B20 MnSi (space group P213) by WC → net moment 0.46 μB per atom [measured: saturation moment per atom = 0.2 μB (magnetization measurement)]
orthorhombic NbPt₂Si₃ (space group Pmc2₁, #26) by r2SCAN → density of states within about 0.4 eV of the Fermi level 0.292 states/eV per atom
zinc-blende InN, (110) face, t_film = 5.3 Å by PBEsol → electron affinity 4.62 eV [measured: InN (P63mc): electron affinity = 5.8 eV]
TaMoS3Se (space group P3m1), neutral Mo vacancy, 24-atom cell by LDA (remark: doubtful) → density of states within about 0.4 eV of the Fermi level 0.698 states/eV per atom
orthorhombic CdB₄Sn (space group Pmmm, #47), neutral N in an interstitial position (Nᵢ), 24-atom supercell, referenced to the pure elements by PBEsol → defect formation energy 5.13 eV
monoclinic Hf₅CP₂N₂ (space group Cm, #8) by r2SCAN → volume 14.3 Å³ per atom
AgAlTe2 (space group R-3m), (11-20) surface, 8.2 Å film by r2SCAN (remark: doubtful: it includes the strain energy of another functional's geometry) → surface energy 0.10 J/m²
monoclinic InAlO₃ (space group C2/m, #12) by PBEsol → shortest distance between two atoms 1.764 Å
SnSi3 (space group P3m1), (11-20) surface, 8.0 Å film, hydrogen-capped by LAK → ionization potential 4.98 eV
hexagonal Al₂TeSe (space group P6₃mc, #186), Se-site Sb (SbSe), on 1 of 8 sublattice sites by LDA (remark: doubtful: the moment doesn't fit the electron count, so bands are partly filled on this k-mesh) → net spin moment of the cell 0.737 μB, largest spin moment on one atom 0.087 μB
orthorhombic CaGe (space group Cmcm, #63), (001) face, t_film = 15.7 Å by SevenNet-0 (machine-learned potential) → surface energy 0.68 J/m²
hexagonal Ca₃VCAs₂ (space group P-6m2, #187) by PBE → density of states within about 0.4 eV of the Fermi level 0.588 states/eV per atom, spin polarisation near the Fermi level 24.00 %, largest spin moment on one atom 2.457 μB
monoclinic WMoSi₄ (space group C2/m, #12), (100) face, t_film = 3.9 Å by PBE → density of states within about 0.2 eV of the Fermi level 1.130 states/eV per atom
hexagonal WMoRu₆ (space group P-6m2, #187) by r2SCAN → density of states within about 0.4 eV of the Fermi level 0.969 states/eV per atom
2H-SnS2 (space group P-3m1), N substituting for S, under +1.6% of biaxial strain in the (0001) plane, 1 in 18 by PBE+D3(BJ) → lattice constant a 3.728 Å, lattice constant c 5.653 Å, mean distance from the doped site to its 3 nearest neighbours 2.222 Å, change in volume per atom -1.104 %
trigonal MoSTe (space group P-3m1, #164), neutral missing Te atom (VTe) (site 1 of 2), 36-atom supercell, referenced to the pure elements by PBE+D3(BJ) → defect formation energy 2.03 eV
Hf3S4Se2, sheet by PW91 → theoretical widest gap near the Fermi level 0.797 eV, theoretical gap between filled and empty levels 0.797 eV
MoW₂S₃Te₃, freestanding sheet by r2SCAN (remark: doubtful) → electron affinity 4.74 eV
TaSi₂, (0001) slab, ~9 Å thick by PBEsol → density of states within about 0.2 eV of the Fermi level 0.767 states/eV per atom
orthorhombic ZrTiAl₂Sb₂ (space group F222, #22), Sb-site As (AsSb), x_As = 8.33% by LAK → density of states within about 0.4 eV of the Fermi level 0.406 states/eV per atom
rhombohedral Cd₂SeTe (space group R3m, #160), Te-site P (PTe), x_P = 25% by PBEsol → theoretical widest gap near the Fermi level 0.231 eV, theoretical gap between filled and empty levels 0.000 eV
diamond cubic Sn, (111) face, H-terminated 11.5 Å slab by SevenNet-0 (machine-learned potential) → surface energy relative to the bulk and H2 molecules 0.297 J/m²
monoclinic Ta₂Nb₂AsP₃ (space group Cm, #8), neutral missing P atom (VP) (site 3 of 3), 24-atom supercell, referenced to the pure elements by PET-OMat-S (machine-learned potential) → defect formation energy 4.36 eV
MgZnO2 (space group Cmmm) by rigid-ion Morse (force field) → volume 12.4 Å³ per atom
trigonal InGaAlSb₃ (space group P3m1, #156), (11-20) face, t_film = 8.9 Å by MACE-MPA-0 (machine-learned potential) → surface energy 0.42 J/m²
SnSb (space group I-4m2), (100) surface, 8.9 Å film by MACE-MPA-0 (machine-learned potential) → surface energy 0.31 J/m²
orthorhombic SrI₂ (space group Pnma, #62), (100) face, t_film = 18.9 Å by MACE-MPA-0 (machine-learned potential) → surface energy 0.06 J/m²
D1a WNi₄, (110) face, t_film = 12.0 Å by PBE (remark: doubtful: it includes the strain energy of another functional's geometry) → surface energy 2.65 J/m²
monoclinic Al₃GaO₆ (space group Cm, #8), neutral missing O atom (VO) (site 5 of 6), periodic cell with 40 atoms by r2SCAN → mean outward shift of the defect site's first shell of neighbours -0.046 Å, largest shift of a host atom 0.195 Å
tetragonal RuNiSi₄ (space group P4/mmm, #123), (101) face, t_film = 6.4 Å by PBE → work function 5.07 eV
trigonal MgCdTe₂ (space group P3m1, #156), (11-20) face, t_film = 4.6 Å by LDA (remark: doubtful: it includes the strain energy of another functional's geometry) → surface energy 0.36 J/m²
rhombohedral Mg₂SnGeO₆ (space group R3, #146), Ge-site Bi (BiGe), on 1 of 4 sublattice sites by PBEsol → net spin moment of the cell 0.938 μB, largest spin moment on one atom 0.167 μB